Computed values

## (100) Gd2Mo2O7 surface (I41/a, #88), outermost layer a half layer of O, subsurface a half layer of GdMo, a half layer of O and GdMoO3
r2SCAN+U results
surface energy γ: 1.35 J/m²

## CsNaMoO4·2H2O (P212121), (010) surface, ending in half a plane of O over H, half a plane of O and MoOH
r2SCAN meta-GGA results
surface energy γ: 0.36 J/m²

## YCuSb2 (P4/nmm), (101) surface, ending in Sb over CuSb
r2SCAN meta-GGA results
surface energy γ: 0.77 J/m²

## (101) Sr3InP3 surface (Pnma, #62), outermost layer Sr (out of SrP), subsurface P (out of SrP) and Sr
r2SCAN+rVV10 results
surface energy γ: 0.78 J/m²

## (010) Sr2VO4Cl surface (Pbcm, #57), outermost layer Sr, subsurface 2 O
r2SCAN meta-GGA results
surface energy γ: 0.62 J/m²

## (11-1) C4H8K2N4NiO10 surface (P21/c, #14), outermost layer O (out of CHON), subsurface a half layer of C2O2, H2O2, KHO2N, C, CHN (out of CHON) and KHO
r2SCAN+U+rVV10 results
surface energy γ: 0.43 J/m²

## (100) AlVO3 surface (P-1, #2), outermost layer O, subsurface O and AlV
r2SCAN+U results
surface energy γ: 1.54 J/m²

## (10-11) Sc5Si3 surface (P63/mcm, #193), outermost layer a half layer of Sc, subsurface Si
r2SCAN meta-GGA results
surface energy γ: 1.65 J/m²